Simulation summary

[HSE06] Sc6TeSe [Amm2], +3% biaxial strain in the (001) plane, other dimensions held: strain energy per atom = 21.33 meV atom⁻¹, mean in-plane stress σ_∥ (positive = tensile) = 4.628 GPa
[r2SCAN] Hg3Zn3S4Se2 [P3m1], -1.5% [11-20] uniaxial strain: strain energy per atom = 0.994 meV atom⁻¹, axial stress under uniaxial loading (tensile positive) = -0.874 GPa
[r2SCAN] A15 Nb3Si, biaxially strained by -2.25% in the (001) plane (remark: doubtful): strain energy per atom = 16.28 meV atom⁻¹
[PBEsol] NaLaTi2O6 (sodium lanthanum titanate) [P4/mmm], +2% equibiaxial strain in (100), other strain components zero: strain energy per atom = 12.15 meV atom⁻¹, mean in-plane stress σ_∥ (positive = tensile) = 8.397 GPa
[GFN1-xTB (tight binding)] Ga3Al2P4As [R3m], +1.5% equibiaxial strain in (0001), other strain components zero: strain energy per atom = 4.956 meV atom⁻¹, mean in-plane stress σ_∥ (positive = tensile) = 2.293 GPa
[PBEsol] rhombohedral perovskite potassium niobium oxide, biaxially strained by -4.5% in the (11-20) plane: strain energy per atom = 52.21 meV atom⁻¹, mean in-plane stress σ_∥ (positive = tensile) = -16.25 GPa
[GFN1-xTB (tight binding)] nevskite (bismuth monoselenide), +4.5% shear, axes [11-20] and [0001]: strain energy per atom = 5.015 meV atom⁻¹, τ_shear = 1.215 GPa
[r2SCAN+D3(BJ)] rhombohedral antimony [R-3m], +4.5% shear, axes [11-20] and [0001]: strain energy per atom = 6.945 meV atom⁻¹, τ_shear = 1.688 GPa